First-principles data

Compound & Symmetry & System & Method & Remark & Initial-state Hf 4f BE shift vs. pristine bulk (one atom, 4.3 Å from defect center) [eV] & Initial-state Hf 4f BE shift vs. pristine bulk (one atom, 4.9 Å from defect center) [eV] & Initial-state Hf 4f BE shift vs. pristine bulk (one atom, 5.0 Å from defect center) [eV] & Initial-state Hf 4f BE shift vs. pristine bulk (one atom, 5.1 Å from defect center) [eV] \\
\hline
monoclinic hafnium dioxide & P2$_1$/c, monoclinic & F-S pair ($\mathrm{F_{O}}$–$\mathrm{S_{O}}$), q = -1, 3-fold coordinated O site, host O–Hf bond lengths 2.04–2.14 Å & DFT (r2SCAN) & such values missed their lab check, which had only other elements; the frozen core may make Hf's shifts 10 to 20% too large & -0.51 & -0.30 & -0.36 & -0.39 \\